{"compound": "the reaction Al(CH3CH(CH2)CH3)(Cp)* → Al(Cp)* + CH3CH(CH2)CH3* on Al/Sc-terminated Al3Sc(111)", "method": "rev-vdW-DF2", "TS Al···C distance (bond cleavage) [Å]": 2.44, "magnitude of the imaginary frequency at the transition state in the rigid-slab approximation [cm-1]": 107, "transition-state net Bader charge of the adsorbate [e]": -0.80, "E_ZPE(TS) − E_ZPE(IS) [eV]": -0.01}